r2SCAN predicts that Cu$_6$Si in R$\bar{3}$m, No. 166 has a mean Bader basin volume V$_{Bader}$ of Cu of 11.3 Å³ and a mean Bader basin volume V$_{Bader}$ of Si of 13.2 Å³.
r2SCAN gives Mg$_2$AuZn in P2$_1$/m, No. 11 a mean Bader basin volume V$_{Bader}$ of Mg of 6.7 Å³, a mean Bader basin volume V$_{Bader}$ of Au of 34.7 Å³ and a mean Bader basin volume V$_{Bader}$ of Zn of 23.9 Å³.
r2SCAN predicts that YScIr$_4$ in F$\bar{4}$3m, No. 216 has a mean Bader basin volume V$_{Bader}$ of Y of 13.7 Å³, a mean Bader basin volume V$_{Bader}$ of Sc of 10.9 Å³ and a mean Bader basin volume V$_{Bader}$ of Ir of 19.7 Å³.
r2SCAN predicts that Ca$_2$NiB$_{10}$ in Pbam, No. 55 has a mean Bader basin volume V$_{Bader}$ of Ca of 12.2 Å³, a mean Bader basin volume V$_{Bader}$ of Ni of 11.5 Å³ and a mean Bader basin volume V$_{Bader}$ of B of 9.4 Å³.
r2SCAN gives Sc$_5$Ni$_2$In$_4$ in Pbam, No. 55 a mean Bader basin volume V$_{Bader}$ of Sc of 12.3 Å³, a mean Bader basin volume V$_{Bader}$ of Ni of 20.7 Å³ and a mean Bader basin volume V$_{Bader}$ of In of 28.6 Å³.
r2SCAN predicts that BaAl$_4$S$_7$ in Pmn2$_1$, No. 31 has a mean Bader basin volume V$_{Bader}$ of Ba of 29.4 Å³, a mean Bader basin volume V$_{Bader}$ of Al of 5.1 Å³ and a mean Bader basin volume V$_{Bader}$ of S of 32.3 Å³.
r2SCAN gives xenotime-type holmium arsenate a mean Bader basin volume V$_{Bader}$ of Ho of 12.4 Å³, a mean Bader basin volume V$_{Bader}$ of As of 7.6 Å³ and a mean Bader basin volume V$_{Bader}$ of O of 14.3 Å³.
r2SCAN gives Fe$_2$Pd$_4$Au$_3$ in C2/m, No. 12 a mean Bader basin volume V$_{Bader}$ of Fe of 11.0 Å³, a mean Bader basin volume V$_{Bader}$ of Pd of 15.6 Å³ and a mean Bader basin volume V$_{Bader}$ of Au of 17.7 Å³.
r2SCAN gives SmNiGe$_3$ in Cmmm, No. 65 a mean Bader basin volume V$_{Bader}$ of Sm of 18.4 Å³, a mean Bader basin volume V$_{Bader}$ of Ni of 14.0 Å³ and a mean Bader basin volume V$_{Bader}$ of Ge of 19.7 Å³.
r2SCAN gives Tl$_2$PdPt$_3$S$_6$ in P$\bar{3}$m1, No. 164 a mean Bader basin volume V$_{Bader}$ of Tl of 27.4 Å³, a mean Bader basin volume V$_{Bader}$ of Pd of 14.8 Å³, a mean Bader basin volume V$_{Bader}$ of Pt of 18.8 Å³ and a mean Bader basin volume V$_{Bader}$ of S of 22.6 Å³.
r2SCAN predicts that Nb2IrSi2 in C2/m has a mean Bader basin volume V$_{Bader}$ of Nb of 14.6 Å³, a mean Bader basin volume V$_{Bader}$ of Ir of 20.7 Å³ and a mean Bader basin volume V$_{Bader}$ of Si of 13.3 Å³.
r2SCAN gives LaCu6P2 in P4/mmm a mean Bader basin volume V$_{Bader}$ of La of 21.1 Å³, a mean Bader basin volume V$_{Bader}$ of Cu of 12.0 Å³ and a mean Bader basin volume V$_{Bader}$ of P of 19.2 Å³.
r2SCAN predicts that Ce$_2$WN$_4$ in I4/mmm, No. 139 has a mean Bader basin volume V$_{Bader}$ of Ce of 17.4 Å³, a mean Bader basin volume V$_{Bader}$ of W of 9.3 Å³ and a mean Bader basin volume V$_{Bader}$ of N of 12.9 Å³.
r2SCAN predicts that ThNH in F$\bar{4}$3m, No. 216 has a mean Bader basin volume V$_{Bader}$ of Th of 19.3 Å³, a mean Bader basin volume V$_{Bader}$ of N of 16.7 Å³ and a mean Bader basin volume V$_{Bader}$ of H of 7.8 Å³.
r2SCAN predicts that Ti$_2$Cr$_3$Co in R$\bar{3}$m, No. 166 has a mean Bader basin volume V$_{Bader}$ of Ti of 10.7 Å³, a mean Bader basin volume V$_{Bader}$ of Cr of 14.2 Å³ and a mean Bader basin volume V$_{Bader}$ of Co of 15.9 Å³.
r2SCAN gives ordered Ga$_{0.625}$Al$_{0.375}$ in C2/m, No. 12 a mean Bader basin volume V$_{Bader}$ of Ga of 18.5 Å³ and a mean Bader basin volume V$_{Bader}$ of Al of 14.1 Å³.
r2SCAN+rVV10 predicts that K$_6$PbI$_8$ in Fm$\bar{3}$m, No. 225 has a mean Bader basin volume V$_{Bader}$ of K of 22.9 Å³, a mean Bader basin volume V$_{Bader}$ of Pb of 27.3 Å³ and a mean Bader basin volume V$_{Bader}$ of I of 59.6 Å³.
r2SCAN+U predicts that manganese oxyhydroxide (MnO(OH)) in Pnma, No. 62 has a mean Bader basin volume V$_{Bader}$ of Mn of 8.1 Å³, a mean Bader basin volume V$_{Bader}$ of O of 12.9 Å³ and a mean Bader basin volume V$_{Bader}$ of H of 1.4 Å³.
r2SCAN gives VFeIr$_2$ in P4/mmm, No. 123 a mean Bader basin volume V$_{Bader}$ of V of 8.8 Å³, a mean Bader basin volume V$_{Bader}$ of Fe of 10.0 Å³ and a mean Bader basin volume V$_{Bader}$ of Ir of 17.3 Å³.
r2SCAN+rVV10 predicts that SrSeS$_2$ in C2/c, No. 15 has a mean Bader basin volume V$_{Bader}$ of Sr of 19.1 Å³, a mean Bader basin volume V$_{Bader}$ of Se of 29.9 Å³ and a mean Bader basin volume V$_{Bader}$ of S of 30.4 Å³.
r2SCAN predicts that Ba3CaSn3 in Cmcm has a mean Bader basin volume V$_{Bader}$ of Ba of 33.1 Å³, a mean Bader basin volume V$_{Bader}$ of Ca of 20.2 Å³ and a mean Bader basin volume V$_{Bader}$ of Sn of 52.3 Å³.
r2SCAN+rVV10 gives vacancy-ordered double perovskite cesium platinum iodide a mean Bader basin volume V$_{Bader}$ of Cs of 37.9 Å³, a mean Bader basin volume V$_{Bader}$ of Pt of 18.5 Å³ and a mean Bader basin volume V$_{Bader}$ of I of 44.8 Å³.
r2SCAN gives Tm$_2$O$_2$(CN$_2$) in P$\bar{3}$m1, No. 164 a mean Bader basin volume V$_{Bader}$ of Tm of 12.5 Å³, a mean Bader basin volume V$_{Bader}$ of C of 7.2 Å³, a mean Bader basin volume V$_{Bader}$ of O of 12.8 Å³ and a mean Bader basin volume V$_{Bader}$ of N of 17.1 Å³.
r2SCAN gives RhPdAl$_4$ in C2/m, No. 12 a mean Bader basin volume V$_{Bader}$ of Rh of 26.6 Å³, a mean Bader basin volume V$_{Bader}$ of Pd of 24.4 Å³ and a mean Bader basin volume V$_{Bader}$ of Al of 8.7 Å³.